DFT results

When the point defect P_{Si} in beta-silicon nitride (P63/m, no. 176) (charge state -1, Cs symmetry) is calculated with HSE06 at r2SCAN's lattice (remark: further local modes may be missing), the average distance between the defect P atom and 3 neighboring N atoms is 1.751 Å.